| Crystal | Symmetry | System | Functional | Remark | Mean phonon-defect scattering rate (0.5 THz) [ns⁻¹] | Mean phonon-defect scattering rate (1 THz) [ns⁻¹] | Mean phonon-defect scattering rate (1.5 THz) [ns⁻¹] |
|---|---|---|---|---|---|---|---|
| indium gallium zinc oxide | R3m | $\mathrm{As_{Ga}}$, ordered host, 1×10²⁰ defects per cm³ in charge state 0 | HSE06 (partly with r2SCAN force constants) + T-matrix and Boltzmann transport | the same calculation in r2SCAN missed its lab check; the real, disordered material conducts heat much less well | 0.073 | 1.6 | 18 |